Calculated properties

AlSnTe₃ [P3̄1m, No. 162] ((0001)-plane biaxial strain: +2%, cell clamped out of plane) was studied in LDA (VWN), where its calculated E_gap equals 0.2 eV.